Computed values

F-terminated Si(100)-(2×1) (one F per dimer atom), Si atom (in C6H15O3Si; bonded to 3 O, and to F of the surface) of reacted Si(OEt)4 (split into C6H15FO3Si (with F from the slab, with no bond to the surface) and C2H5O (on Si)), adsorbed at an areal density of 0.85/nm² by r2SCAN ΔSCF on r2SCAN+rVV10 geometries (remark: its lab check passed, but had no case like this; other products may be lower) → Si 2p3/2 core ionization energy (relative to the vacuum level of the surface with no adsorbate, calibrated using one experimental peak) 108.12 eV, silicon 2p3/2 core-electron binding energy shift (ΔCEBE) from the same level in the substrate 2.58 eV, Si 2p3/2 BE shift from the substrate line (initial-state part only) 0.06 eV, final-state term of ΔEB(Si 2p3/2) relative to the substrate peak 2.52 eV
β-Si3N4(0001) surface with 6.0 F atoms and 6.0 NH groups per nm², etch step (*N)2(*NH)SiF + H2O(g) → (*N)(*NH)SiF(OH) + *NH (H2O breaking the Si-N back bond (to *N)), 1.50 nm² supercell by HSE06-D3(BJ)//r2SCAN+rVV10 with a CCSD(T) cluster correction (remark: not checked against measurements) → E_ads of the reactant (negative if bound) -0.36 eV, ΔE (separated reactants → product) 0.79 eV